* monoclinic HfO2 (space group P21/c), Ru on Hf's site, net spin 3 μB at charge +1 and 2 μB at charge 0: DD-r²SCAN (remark: the host also self-traps holes; such values missed their lab check) PL band width W(0 K) for hole capture by the 0 state 0.49 eV